[r²SCAN+rVV10] acetylacetone (enol) adsorbed on α-cristobalite SiO2(101) with 4.9 Si-CH3 per nm², coverage 0.61 per nm², reacted: C6H11O2 (with CH3 from the surface, on Si), 1 O-H bond opened and 1 O-H bond formed (remark: not checked against measurements; other products may be lower): energy change on reactive adsorption of the gas-phase molecule (negative if exothermic) = -0.83 eV
[RPBE-D3//r²SCAN+rVV10] HBr on Si(100)-(2×1) bearing an OH–H pair on every dimer in the same-side (non-alternating) arrangement along the row, coverage 0.85 per nm², reacted: split into Br (unbound) and H (on O), 1 Br-H bond opened (remark: not checked against measurements; other products may be lower): energy change on reactive adsorption of the gas-phase molecule (negative if exothermic) = -0.38 eV